Computed values

Calculations on Er2V2O7 in Fd-3m with r²SCAN yield an average 400–700 nm optical absorption per particle volume for a small spherical nanoparticle in water of 3.8 μm² per μm³. With r²SCAN+rVV10, we obtain for Ag2MgGeTe4 in I-4 a total magnetic moment per atom of 0.0 μ_B/atom. Calculations on the (10-11) facet of 6H hexagonal perovskite Ba3O9SrTa2 with r²SCAN (remark: perhaps lowered by a distortion) yield a specific surface energy of 1.0 J/m^2. With Boltzmann equation in the hybrid HSE06, with V's mass set to 200, we obtain for tavorite FO4PV (temperature: 300, mass of: V, mass: 200.0) (remark: without scattering by spins) a direction-averaged lattice thermal conductivity κ_lat at 300 K from the HSE06 phonon BTE with one element's atomic mass altered of 8.58 W/(m K), a κL along the highest-κL direction with one element's mass modified (BTE, HSE06, 300 K) of 11.62 W/(m K), a phonon thermal conductivity κph in the lowest-κ direction at 300 K, from the Boltzmann equation with the HSE06 hybrid functional and a modified mass for one element of 4.29 W/(m K), a phonon thermal conductivity anisotropy (highest/lowest direction) at 300 K from the Boltzmann equation in HSE06, with mass substitution on one element of 2.71, an average κL without isotope scattering at 300 K (HSE06 BTE, one element's mass modified) of 8.59 W/(m K) and a κ_lat(300 K) along the a axis from the BTE with HSE06 force constants and mass substitution on one element of 11.43 W/(m K). With r²SCAN, we obtain for Y9Al5S21 in R3 an incompressibility of 66 GPa. Calculations on alpha-Ga4GeO8 in C2/m with HSE06 yield a HSE06 lattice thermal conductivity in the a direction at 300 K from the phonon BTE of 9.32 W/(m K), a phononic thermal conductivity κph parallel to the crystallographic b axis at 300 K from the BTE at the HSE06 level of 22.12 W/(m K), a lattice part of the thermal conductivity parallel to c at 300 K (Boltzmann transport theory, HSE06 hybrid DFT) of 12.62 W/(m K), a Λ50 at 300 K (phonon BTE, HSE06) of 55.9 nm, an average lattice thermal conductivity without isotope scattering at 300 K from the Boltzmann transport equation using HSE06 of 15.08 W/(m K) and a 4ph share of the total scattering rate of heat-carrying phonons at 300 K (HSE06 phonon BTE) of 4.5 %. With r²SCAN, we obtain for rhombohedral perovskite GaLaO3 a theoretical Eg of 4.4 eV. Measurements on GaLaO3 (orthorhombic perovskite, Pnma) find a band gap of 4.4 eV. Calculations on Ca3Li2P4Zn2 in C2/m with BSE on r²SCAN yield a P K-edge linear dichroism of 0.22 Mb and a Bethe-Salpeter exciton binding energy Eb of the first P 1s absorption peak of -1.5 eV.